Simulation summary

At the LAK on r²SCAN geometries level, an O atom (bonded to 3 In and 1 Zn; 3.55 Å from the defect) at an O vacancy (charge +2; the missing O was bonded to 2 In and 1 Zn; nearest metals Zn at 2.1 Å, In at 2.4 Å, In at 2.4 Å, Zn at 3.0 Å and In at 3.3 Å) in non-crystalline In–Ga–Zn oxide with [In]:[Ga]:[Zn] = 5:1:6 (remark: such values missed their lab check; a learned potential made the glass; includes a lasting rearrangement of the glass) shows a ¹⁷O C_Q of -1.95 MHz. According to rev-vdW-DF2, RuHF4 surface species on a RuAl(100) slab with aluminum termination has a net atoms-in-molecules (AIM) charge of the adsorbate of -2.90 e, a ΔWF on adsorption, 1.07 nm² per adsorbate of 1.51 eV and a highest-frequency harmonic mode of the adsorbate of 1940 1/cm. At the HSE06 level, interstitial-type H defect in an electrode/dielectric/electrode stack of Ru(0001) and amorphous HfO2 (3.2 Å inside the electrode from interface 1, 10.5×10¹³ per cm²) (remark: one site in one model; run without spin) shows a Q_Bader(H) of -0.20 e. According to HSE06-D3(BJ)//r²SCAN+rVV10, the etch step *ZrF5 + HCl(g) → *ZrF5-Cl + H (on 1 O) (HCl splitting its H-Cl bond) on fluorinated monoclinic ZrO2(-111), with 18.0 F per nm² (1.33 nm² cell) (remark: the surface is metastable, as it has a lower form) has a calculated electronic band gap of the thin slab prior to the step, with surface states included of 5.85 eV, an E_HOMO (slab, before reaction, vs. vacuum) of -10.49 eV, a pre-reaction lowest unoccupied energy level of the slab with respect to vacuum of -4.64 eV and a calculated gap between the highest occupied and lowest unoccupied levels of the thin slab at the TS, including surface states of 4.84 eV. At the scalar-relativistic LDA level, a two-atom system of uncharged Ne and Cr in free space (lowest electronic state found, relative to the separate atoms) (remark: not checked against measurements) shows an interaction energy at a separation of 0.4 Å of 1007.3 eV, an interaction energy at a separation of 0.45 Å of 707.8 eV, an interaction energy at a separation of 0.5 Å of 505.5 eV, an interaction energy at a separation of 0.6 Å of 274.1 eV, an interaction energy at a separation of 0.7 Å of 161.9 eV and an interaction energy at a separation of 0.8 Å of 103.1 eV. At the rev-vdW-DF2 level, the reaction CH2NH* → CHNH* + H* on Ni/Si-terminated NiSi(010) (axes b < a < c) (remark: not checked against measurements) shows a surface reaction energy ΔE, each adsorbate in its own cell of 0.32 eV. According to ωB97M-V//ωB97X-D3(BJ), the gas-phase dissociation HfCl3(OCH2CF3)⁺ (rearranged) → HfCl3⁺ + OCH2CF3 (remark: not checked against measurements) has a dissociation energy at 0 K of 2.47 eV. According to DD-RSH-CAM, a Cr substitutional on Ti (CrTi) in tetragonal TiBaO3 [P4mm] (remark: the perfect host is probably unstable at 0 K) has a nearest-neighbor Cr-O distance (charge state -1) of 1.96 angstrom and a Cr displacement from the ideal lattice site, charge state -1 of 0.08 angstrom. According to r2SCAN, an O atom (bonded to 3 Ga; 2.80 Å from the defect) at interstitial H (charge -1; as a hydroxyl; nearest metals Ga at 2.4 Å, Ga at 2.4 Å, Zn at 2.9 Å, Ga at 2.9 Å and Ga at 3.3 Å) in amorphous Ga-Zn-O with Ga:Zn = 5:1 (remark: such values missed their lab check; a learned potential made the glass; metals trap two of the electrons, and in HSE06 such forms are almost never as stable as charge +1) has a ¹⁷O C_Q of 4.79 MHz and an asymmetry parameter of the nuclear quadrupole interaction of 0.80. At the B2GP-PLYP-D3(BJ)//ωB97X-D3(BJ) level, the gas-phase dissociative electron attachment e⁻ + Ru(MeCp)(NH2) → Ru(NH2) + MeCp⁻ (remark: not checked against measurements) shows a thermodynamic threshold energy at 0 K of 3.18 eV. According to harmonic transition-state theory on RPBE//rev-vdW-DF2, the reaction Ru(EtCp)(dmpd)* → Ru(dmpd)* + (EtCp)* on Ru(0001) precovered with 0.6 dmpd per nm² (1.59 nm² cell, dmpd: 2,4-dimethylpentadienyl) (remark: any barrier to entering the layer is left out; DFT didn't follow the whole path; the saddle is mainly another motion than the bond's breaking; may be too fast, as any rise to the separated fragments isn't counted) has a decadic logarithm of the reactive sticking coefficient at 300 °C in the absence of blocking by the layer of -25.0. According to r2SCAN, Sn at the Mo(110)/α-quartz SiO2(0001) coincidence interface with O-terminated SiO2 (one solute atom per 1.19 nm², matched at 17:6 surface cells, rotated by 4.7°, SiO2 strained by -0.9% and -4.3%) (remark: this method missed its lab check; an idealized interface, with no sites tried inside the SiO2; the partner has distorted; the conductor would break within itself first; the fracture surfaces are metastable; the bare oxygen-rich face may have a lower form) has a ΔW_sep per solute atom (Rice-Wang), solute on the Mo fracture surface, negative for embrittlement of -3.26 eV and a work of separation with solute minus that without, per area (solute on the Mo side of the fracture) of -0.44 J/m^2.